Calculated properties

Formula, Symmetry, Theory, Remark, ⟨ε∞⟩, "n_avg (long-wavelength limit, mean over directions)"
ScAsS4, #82, DFT-PBEsol, doubtful, 7.923, 2.815
CaGa2Se2Te2, #66, DFT-PBEsol, doubtful, 9.275, 3.045
scandium indium nitride Sc3In2N5, #71, DFT-PBEsol, doubtful, 9.892, 3.145
Li5PO, P4/mmm, DFT-PBEsol, doubtful, 5.575, 2.361